Simulation summary

Calculations on tetragonal YAlIn₂N₄ [No. 111] with GGA-PBEsol yield a calculated smallest direct gap of 1.262 eV.

With LDA+U, we obtain for tetragonal EuAl₂GaSi [No. 107] a volume of 19 Å³ per atom.

With PET-OMAD-S (machine-learned potential), we obtain for rhombohedral Cd₅ZnSSe₅ [No. 146] (remark: without LO-TO splitting) a top optical phonon of 272 cm⁻¹.

Calculations on rhombohedral Ga₇PAs₆ [No. 160] with PET-OMat-S (machine-learned potential) yield a volume of 23 Å³ per atom.

With HSEsol, we obtain for hexagonal LiB [No. 194] (lattice parameters set to IrB values) a calculated band gap of 0.0 eV.

With r2SCANh, we obtain for rhombohedral Ba₂SeTe [No. 166] a calculated smallest direct gap of 2.787 eV.

When HfO2 (monoclinic, P21/c) at ambient pressure is measured, the band gap is 5.7 eV. With GGA-PBEsol, we obtain for monoclinic HfO2 [P21/c] (at 6 GPa) a calculated band gap of 4.2 eV.

Calculations on Ba2LaO3F [P4/nmm] with HSE yield a volume of 21 Å³ per atom.

With r²SCAN, we obtain for trigonal InSnSb [No. 156] (-0.75% strain applied along the [0001] axis) a lattice constant a of 4.346 Å, a lattice constant c of 5.402 Å, a density of 6.675 g/cm³, a mean distance to the nearest neighbour of 3.022 Å, a shortest distance from Sn to its first shell of neighbours of 2.981 Å and a longest distance from Sn to its first shell of neighbours of 3.187 Å.

With HSE, we obtain for tetragonal ZrCu₃S₄ [No. 121] an energy of formation of -0.7 eV per atom.

With AM05, we obtain for YSc2AlN4 [R-3m] (remark: doubtful: the gap is so narrow that the bands may be crossed or inverted) a calculated smallest direct gap of 1.172 eV.

With HSE, we obtain for tetragonal BaRhSnGe₂ [No. 107] a calculated band gap of 0.0 eV.

Calculations on cubic perovskite BaMoO₃ [No. 221] (-2% strain applied along the [111] axis) with GGA-PBEsol yield a density of states within about 0.2 eV of the Fermi level of 0.361 states/eV per atom, an energy relative to the unstrained cell of 3.918 meV/atom and a uniaxial stress, positive in tension of -4.736 GPa.

Calculations on W2Mo2Ru3Pt [Cmm2] with GGA-PBEsol yield an energy of formation of -0.1 eV per atom.

Calculations on tetragonal GeSi₄C₄Sn [No. 82] with PET-OMAD-S (machine-learned potential) yield a shear modulus (Hill average) of 116.6 GPa, a Young's modulus (Hill average) of 281.0 GPa, an elastic constant C11 of 287.7 GPa, an elastic constant C12 of 81.53 GPa, an elastic constant C13 of 105.0 GPa and an elastic constant C33 of 267.9 GPa.

Calculations on orthorhombic WNb₂CN₂ [No. 38] with HSE12s+SOC yield a density of states within about 0.2 eV of the Fermi level of 0.042 states/eV per atom.

Calculations on hexagonal Ta₂CSb [No. 194] with SevenNet-0 (machine-learned potential) yield an elastic constant C44 of 32.80 GPa, a Poisson's ratio (Hill average) of 0.381, a longitudinal speed of sound in a polycrystal of 4.087 km/s, a transverse speed of sound in a polycrystal of 1.792 km/s and an elastic Debye temperature of 239.2 K.

With HSE, we obtain for tetragonal BaPb₃O₄ [No. 107] a lowest optical phonon at the zone centre (negative if imaginary) of 54.91 cm⁻¹.

Calculations on monoclinic Sc₃Co₆CdIn₂ [No. 12] with HSE yield a volume of 15 Å³ per atom.

Calculations on rhombohedral KLiF₂ [No. 166] with r²SCAN (remark: doubtful: two programs disagree under PBEsol) yield a lowest optical phonon at the zone centre (negative if imaginary) of -46.17 cm⁻¹.

Calculations on rhombohedral BeCd₂ZnTe₄ [No. 160] with r²SCAN yield a mean electron mass of 0.13 electron masses.

With LDA, we obtain for rhombohedral NaCeS₂ [No. 166] a volume of 23 Å³ per atom.

Calculations on monoclinic NbP₂ [No. 12] (biaxially strained by -1% in the (001) plane) with PBEsol+DMFT yield a largest lasting moment of a d shell in the paramagnet of 0.000 μB, a largest instantaneous moment of a d shell of 1.695 μB and a mass enhancement of the quasiparticles of 1.046.

Calculations on trigonal Al₂NP [No. 156] (pressure: 5 GPa) with HSE yield a calculated band gap of 0.3 eV.

With BLYP, we obtain for rhombohedral Ta₃C₂ [No. 167] a density of states within about 0.2 eV of the Fermi level of 0.502 states/eV per atom.

As measured, Sr2Nb2O7 (Cmc21) has a static permittivity of 48 (at 10 kHz). Calculations on Sr2Nb2O7 [C2/m] with GGA-PBEsol yield a static permittivity of 12.

With r²SCAN, we obtain for monoclinic CaAs₂ [No. 12] an energy of formation of -0.8 eV per atom.

With r²SCAN, we obtain for Ca4SSe3 [Cmmm] (-1.2% biaxial strain in the (001) plane) a volume of 25 Å³ per atom.

With M06-2X, we obtain for tetragonal LiBa₄CuC₂O₁₀ [No. 121] (+1.5% strain applied along the [100] axis) a calculated smallest direct gap of 6.531 eV.

With rVV10, we obtain for triclinic SbBr₃ [No. 2] (pressure: 1 GPa) a longest distance from Br to its first shell of neighbours of 2.861 Å and a change in volume of -5.696 %.

With GGA-PBEsol, we obtain for rhombohedral SnGe₃Si₆ [No. 160] (biaxially strained by +1.2% in the (0001) plane) (remark: without LO-TO splitting) a top optical phonon of 466 cm⁻¹.

With r²SCAN, we obtain for orthorhombic SrCaZnAs₂ [No. 36] a lowest optical phonon at the zone centre (negative if imaginary) of 78.44 cm⁻¹.